DFT results

- AlN, H_i-Sc_Al, charge 0, spin 1/2, about Cs symmetry, nucleus: Al with 4 N at 1.87 to 1.89 Å, 3.98 Å from the atom with the most spin: PBEsol on HSE06 geometries (remark: this charge is never the stable one; the isotropic part lacks core polarization) a_iso(²⁷Al) 28.0 MHz, axial part b of the aluminum-27 hyperfine interaction (A∥ = A_iso + 2b) 2.64 MHz
- theta-Al2O3, V_O-V_O, charge -1, spin 1/2, on the O site with 3 Al at a mean 1.83 Å and the O site with 3 Al at a mean 1.79 Å, about C1 symmetry, nucleus: Al with 3 O at 1.81 to 1.91 Å, 2.93 Å from the atom with the most spin: DD-PBE0 on HSE06 geometries (remark: the isotropic part lacks core polarization) a_iso(²⁷Al) 26.3 MHz, axial part b of the aluminum-27 hyperfine interaction (A∥ = A_iso + 2b) 16.6 MHz